Task: estimate the PET-OMAD-S (machine-learned potential) result for In2TaNbO8 [P2] (-0.75% biaxial strain in the (010) plane).
Answer: atomic volume 12.0 Å³ per atom

Task: estimate the TM result for AuKP₂ [No. 8].
Answer: E_form -0.24 eV atom⁻¹

Task: estimate the optB88-vdW result for SnPb₃SeTe₃ [No. 123] (+3% biaxial strain in the (001) plane, other dimensions held) (remark: without LO-TO splitting).
Answer: highest phonon wavenumber at q = 0 (without LO–TO splitting) 114 cm-1

Q: What does PET-MAD-S 1.6 (machine-learned potential) give for CdCu₂GeS₂Se₂ [No. 42]?
A: The lowest q = 0 optical phonon frequency ν_opt (minus sign if imaginary) is 48.99 cm-1, the mean κ_lat (T = 300 K) is 3.081 W/mK and the isotopically pure lattice thermal conductivity κ_pure at 300 K, averaged over x, y and z is 3.108 W/mK.

Task: estimate the sX-LDA result for YLa₃O [No. 221].
Answer: computed band gap E_g 0.00 eV

Task: estimate the DFT (r2SCAN) result for InBiAu₂Cu [No. 156] (remark: without LO-TO splitting).
Answer: highest phonon wavenumber at q = 0 (without LO–TO splitting) 148 cm-1

Task: estimate the DFT (PBEsol) result for ordered In₀.₅Al₁.₅BSb₃ [No. 156].
Answer: C44 24.35 GPa, VRH Poisson's ratio 0.297, empirically estimated Vickers hardness 4.078 GPa, aggregate compressional wave velocity V_P 4.297 km/s, transverse elastic wave velocity in the polycrystal 2.310 km/s and Debye temperature derived from elastic moduli 259.5 K

Q: What does DFT (r2SCAN) give for FeBaSeO₆ [No. 149] (on the lattice of BaFeTeO6)?
A: The ⟨d_NN⟩ is 1.964 Å and the average Se-site bond length (6 nearest neighbors) is 1.853 Å.